DFT results

At the LDA level, TiWGe2Si2 [C2, monoclinic] (remark: doubtful: it includes the strain energy of another functional's geometry) shows a formation enthalpy of -0.35 eV per atom. At the PET-OMAD-S (machine-learned potential) level, Al4P2BiSb [Pmm2, orthorhombic] shows a formation enthalpy of -0.21 eV per atom. According to r²SCAN, Hf3ZrN2 [Amm2, orthorhombic] has a formation enthalpy of -1.42 eV per atom. At the r²SCAN level, Ti2SiGe [P2/m, monoclinic] (remark: doubtful: it includes the strain energy of another functional's geometry) shows a formation enthalpy of -0.48 eV per atom. At the PBE+D3(BJ) level, CaSbSe3 [R-3] shows a formation enthalpy of -0.76 eV per atom. At the vdW-DF-cx level, Mg2HgZnO4 [P4mm, tetragonal] (remark: doubtful: it relaxed to a cell whose proportions differ from the given one's by over 8%) shows a formation enthalpy of -2.02 eV per atom. According to PET-OMAD-S (machine-learned potential), Cu2Te [C2/c, monoclinic] has a formation enthalpy of 0.23 eV per atom. As measured, Cu2Te (phase not stated) has a formation enthalpy of -10 kcal/mol (298 K). At the PBE level, Ge3Hf3N8 [R3, rhombohedral] shows a formation enthalpy of -0.64 eV per atom.